First-principles data

* V5TaC4 in C2/m, #12: PBEsol average DOS within approximately ±0.2 eV of the Fermi level 0.570 states/eV per atom, modulus of rigidity (Hill average) 132.4 GPa, VRH-averaged elastic modulus E 337.0 GPa, polycrystalline Poisson's ratio ν (Hill average) 0.273, aggregate compressional wave velocity V_P 7.491 km/s, polycrystalline transverse sound velocity 4.185 km/s
* NbCoGe2 in P4/nmm, #129, (101) surface, 13.5 Å film: r2SCAN+rVV10 work function Φ 4.9 eV